Computed values

According to r²SCAN+rVV10, Ca2Br3Cl in P-3m1 has an energy of exfoliation of 9.5 meV Å⁻², an exfoliation energy per atom of 48 meV/atom, an exfoliation energy from a more stable stacking of 9.7 meV Å⁻², a single-layer ionization energy (IE) of 8.06 eV and a χ (monolayer) of 2.41 eV.
According to r²SCAN, the (100) facet of GaCo7 in Fm-3m (terminated by 4 Co, with Co3Ga beneath) has a work function φ of 4.38 eV.
At the r²SCAN+rVV10 level, the (001) facet of Cd2Sr5Sb5F in Cmcm (terminated by a half-occupied layer of Sb, with Sr beneath) shows a work function φ of 3.70 eV.
At the HSE06 level, a Cr substitutional on Ga (Cr_Ga) in SnGa4O7 in Pmn21 (Wyckoff position 4b at (0.24, 0.68, 0.02)) (remark: further charges may be stable) shows a (+/0) thermodynamic transition level above the valence band edge of 1.27 eV, a (+/0) thermodynamic transition level below the conduction band edge of 2.63 eV, a (0/-) thermodynamic transition level above the valence band edge of 3.62 eV and a (0/-) thermodynamic transition level below the conduction band edge of 0.28 eV.
At the r²SCAN with HSE06 band edges level, a Li interstitial (Li_i) in Hf3N4 (trihafnium tetranitride) in C2/m (growth conditions giving the lowest defect formation energy) shows an energy of formation for net charge +1 with the electron chemical potential at the VBM of -1.69 eV and an energy of formation for net charge 0 with the electron chemical potential at the VBM of 0.20 eV.
At the r²SCAN level, the (10-1) facet of Pu3Si2 in P21/c (Pu-terminated, with Pu and 2 Si beneath) shows a mean tensile surface stress (τ11 + τ22)/2 of 0.2 N/m.
At the r²SCAN+rVV10 with HSE06 band edges level, a Ni substitutional on Ge (Ni_Ge) in GeS2 (germanium disulphide) in P42/nmc (remark: further charges may be stable) shows a ZPL (e⁻ capture at q = 0) of 1.22 eV, a Franck–Condon shift for electron capture at charge 0 of 0.27 eV, an avg. phonon energy (e⁻ capture at q = 0) of 30 meV, a lower limit on the Huang–Rhys factor for electron capture by a center of charge 0 of 9.1, a classical NMP barrier (e⁻ capture, initial charge state 0) of 0.84 eV and a PL band maximum ħω_max for radiative capture of a CBM electron in charge state 0 of 0.95 eV.
At the r²SCAN+rVV10 with HSE06 band edges level, an As substitutional on Se (As_Se) in beta-gallium monoselenide shows a (0/-) thermodynamic transition level above the valence band edge of 0.06 eV and a (0/-) thermodynamic transition level below the conduction band edge of 1.82 eV.
At the r²SCAN with HSE06 band edges level, a Ge substitutional on Sb (Ge_Sb) in arsenopyrite-type rhodium diantimonide (4e site at (0.16, 0.14, 0.83), most favorable growth conditions for the defect) shows a defect formation energy with EF halfway between the VBM and CBM of 0.39 eV.
According to r²SCAN, the (100) facet of layered perovskite TiLaNaO4 (TiLaNaO4-terminated, with TiLaNaO4 beneath, from the bulk band edges) has a VBM depth below vacuum of 5.08 eV.
At the r²SCAN on a learned potential's paths level, V_Si migration in RuLaSi2 in P21/m (path: the easiest) shows an activation barrier for hopping of 1.78 eV.
According to r²SCAN with HSE06 band edges, a H interstitial (H_i) in reidite (zirconium(IV) silicate) in I41/a (growth conditions giving the lowest defect formation energy) has a defect formation energy with EF halfway between the VBM and CBM of 1.54 eV.
According to r²SCAN, the (001) facet of titanite-type TaAlCaO5 (terminated by a half-occupied layer of CaAlO, with O beneath, from the bulk band edges) has an electron affinity χ of 2.51 eV.
According to r²SCAN+U, the (001) facet of ScCrO3 (scandium chromite) in Pnma (terminated by 2 O, with O beneath) has a local magnetic moment of the topmost Cr atoms of 2.30 μ_B.
According to r²SCAN+rVV10 with HSE06 band edges, interstitial Se (Se_i) in InAsSe3 in Cmc21 (growth conditions giving the lowest defect formation energy) has an energy of formation for net charge +4 with the electron chemical potential at the VBM of 0.75 eV, an energy of formation for net charge +3 with the electron chemical potential at the VBM of 0.68 eV, an energy of formation for net charge +2 with the electron chemical potential at the VBM of 0.52 eV, an energy of formation for net charge +1 with the electron chemical potential at the VBM of 1.13 eV, an energy of formation for net charge 0 with the electron chemical potential at the VBM of 1.19 eV and an energy of formation for net charge -2 with the electron chemical potential at the VBM of 4.33 eV.
At the r²SCAN level, the (111) facet of InCu4Mg in F-43m (terminated by 3 Cu, with In beneath and, on the other side, Mg-terminated, with Cu beneath) shows an averaged surface energy E_surf of 1.35 J/m² and an average of the principal surface stresses (mean of both faces, tension positive) of 0.3 N/m.
According to r²SCAN, a neutral Fe vacancy (V_Fe) in Al3Fe4B2 in P4/mmm (4j site at (0.32, 0.32, 0), Fe-rich conditions) has an energy of formation of 1.40 eV.
At the r²SCAN with HSE06 band edges level, Co on Cd's site in zinc-blende CdS in F-43m (in the growth that favours it most) shows a defect formation energy with EF halfway between the VBM and CBM of 0.20 eV.
At the r²SCAN level, the (021) facet of Al5Co6Si in Cmmm (terminated by a half-occupied layer of Co, with Al and Co beneath) shows a work function φ of 4.32 eV.
According to r²SCAN+rVV10, the (001) surface of TaSe3 in P21/m (ending in Se over Se and Se) has a perpendicular relaxation of the outermost selenium atoms away from the slab's central plane of 0.10 angstrom.
According to HSE06, the (10-10) facet of SrBa2O3 in P-3m1 (BaO-terminated, with SrO beneath, from the bulk band edges) has a VBM depth below vacuum of 4.12 eV.
At the r²SCAN with HSE06 band edges level, Al on Zn's site in Mg3ZnO4 in Cmmm (in the growth that favours it most) shows a defect formation energy with EF halfway between the VBM and CBM of -0.20 eV.
According to r²SCAN with HSE06 band edges, O vacancy in Y4Hf3O12 in P-1 (site 2i at 0.33 0.42 0.53) (remark: further charges may be stable) has a number of unpaired electrons (q = +2) of 0.00, a number of unpaired electrons (q = +1) of 1 and a number of unpaired electrons (q = 0) of 0.00.
At the r²SCAN level, a disordered solid solution of TixZr1−xC (x = 0.233) in Fm-3m shows a ΔH_mix of 53.7 meV/atom, an interaction parameter Ω of 0.600 eV per shared site, a theoretical density of 6.22 g/cm³ and a unit-cell volume increase over the Vegard value of 0.8 %.